DFT results

PBE predicts that SnGe6SeTe6 (Cm) (+1.5% uniaxial strain along [100]) has an effective mass of electrons of 0.26 m_e.
PBE+D3(BJ) gives H4CaMgO4 (C2/m) an effective mass of electrons of 0.46 m_e.
r2SCAN gives orthorhombic In4Al2P5As (Pmm2) an effective mass of electrons of 0.13 m_e.
rev-vdW-DF2 gives tetragonal Al3P2As (I-4m2) (remark: doubtful) an effective mass of electrons of 0.33 m_e.
LDA predicts that tetragonal Ba2TiSnO6 (P4/mmm) (-0.5% biaxial strain in the (001) plane) has an effective mass of electrons of 0.27 m_e.
PBEsol gives a sheet of Mo2S3Se (-1.5% uniaxial strain along a shortest lattice vector) (remark: doubtful) an effective mass of electrons of 0.62 m_e.
PBE gives ScBiSe2Te (R3m) (remark: doubtful) an effective mass of electrons of 0.63 m_e.
optB88-vdW gives hexagonal BN (boron nitride) (P63/mmc) an effective mass of electrons of 0.50 m_e.
PBE predicts that tetragonal Na2HgO2 (I4/mmm) (+1.6% biaxial strain in the (001) plane) has an effective mass of electrons of 0.56 m_e.
PBE predicts that monoclinic CsSbSe2 (P2/c) has an effective mass of electrons of 0.59 m_e.
r2SCAN gives NaCl-type rubidium hydride (+1.5% biaxial strain in the (001) plane, other dimensions held) (remark: doubtful: the differences between the cells may be largely numerical noise or rounding) an effective mass of electrons of 0.48 m_e.
PBEsol+D3(BJ) predicts that tetragonal CdI2 (cadmium iodide) (P42/nmc) has an effective mass of electrons of 0.21 m_e.
PBEsol gives CaBaHfZrO6 (Pm) (+3% uniaxial strain along [100], other dimensions held) an effective mass of electrons of 0.73 m_e.
LDA gives hexagonal Rb5AgTe3 (P-62m) (at 2 GPa) an effective mass of electrons of 0.20 m_e.
PBE predicts that HfNb2GeO8 (Cm) (remark: doubtful) has an effective mass of electrons of 0.97 m_e.
vdW-DF-cx gives rhombohedral LiBiO3 (lithium bismuthate) (R-3) an effective mass of electrons of 0.31 m_e.
PBEsol gives M'-type lutetium tantalate (+1.5% uniaxial strain along [010], other dimensions held) an effective mass of electrons of 1.90 m_e.
LDA predicts that trigonal Zn4Ta2O9 (P-3c1) (-0.5% biaxial strain in the (0001) plane) has an effective mass of electrons of 0.53 m_e.
PBE gives orthorhombic Cs2LiVO4 (Cmc21) (+2% biaxial strain in the (001) plane) (remark: doubtful) an effective mass of electrons of 4.47 m_e.
optB88-vdW gives orthorhombic AuAsF4 (Cmmm) an effective mass of electrons of 0.73 m_e.
PBEsol predicts that monoclinic GeC3O8 (C2) (+3% uniaxial strain along [100]) has an effective mass of electrons of 0.87 m_e.
LDA predicts that orthorhombic AsNbO4 (Cmmm) has an effective mass of electrons of 0.24 m_e.
PBE gives hexagonal ScIn2AlO6 (P-6m2) an effective mass of electrons of 0.27 m_e.
r2SCAN predicts that tetragonal BaHfO2S (P4/mmm) has an effective mass of electrons of 0.42 m_e.